{"formula": "tetragonal Ti6Fe4ZnIn", "sg": "I4/mmm", "xc": "BLYP", "remark": "doubtful: it includes the strain energy of another functional's geometry", "excess enthalpy over a mechanical mixture of P4/mmm Ti3Fe2Zn and P4/mmm Ti3Fe2In [meV per atom]": 12.47}